DFT results

Task: estimate the r²SCAN result for ZnCdMgS3 [Imm2].
Answer: density 3.678 g/cm³, mean distance to the nearest neighbour 2.415 Å, lattice constant a 3.974 Å, lattice constant b 3.979 Å, lattice constant c 17.03 Å and mean distance from the S site to its 4 nearest neighbours 2.445 Å